DFT results

[DFT-r2SCAN] Ti₄MoIr₃ intermetallic (space group Fmmm, #69): cell parameter along the c axis = 12.33 Å, crystallographic density D_x = 11.97 g/cm3, average distance from each atom to its closest neighbor = 2.682 Å, mean bond length at the Ti site for 14-fold coordination = 2.868 Å
[r2SCAN+D3(BJ)] 4H-NbSe₂ (space group P-6m2, #187), tungsten replacing niobium (W_Nb) (site 3 of 3), site fraction 1/12 (remark: doubtful): cell parameter along the c axis = 25.33 Å